We ran r2SCAN+rVV10 on Ga7PAs6 [R3m] and found that its hole effective mass m_h* harmonically averaged over directions is 0.142 m_0.

When C8H7BrO2 [P-1] is calculated with TPSSh, the theoretical E_g is 3.2 eV.

When BiScCl6 [R-3] is calculated with PBEsol, the bulk modulus K is 22 GPa.

When SrHgS2O8 [R-3] is calculated with r2SCAN, the bulk modulus K is 64 GPa.